HSE06+D3 predicts that hafnium triselenide (HfSe₃) (P2₁/m) has a computed band gap of 0.64 eV. As measured, it has an optical gap of 1.02 eV (ZrSe3 type, diffuse reflectance spectroscopy).